r2SCAN run on Mn₁₆Ge₃SbTe₈ (space group No. 65) finished: ρ_calc = 5.25 g cm⁻³, decomposition energy (negative if stable) = 46 meV per atom, cohesive energy Ec = 3.38 eV per atom, N(EF) = 0.32 per eV per atom
r2SCAN run on TlPb₂InSe₄ (space group No. 12) finished: ρ_calc = 7.53 g cm⁻³, decomposition energy (negative if stable) = 37 meV per atom, cohesive energy Ec = 3.17 eV per atom